First-principles data

crystal & space group & functional & result \\
\hline
cubic TaMnIrAl & F-43m & LAK & volume per atom 14.4 Å^3/atom \\
tetragonal BaZnGa3 & I4mm & DFT (r2SCAN) & calculated density 6.189 g cm⁻³; avg. NN distance r_NN 2.795 Å; lattice parameter a 4.483 Å; cell length c 11.00 Å; avg. 1NN shell distance (Ga site) 2.664 Å \\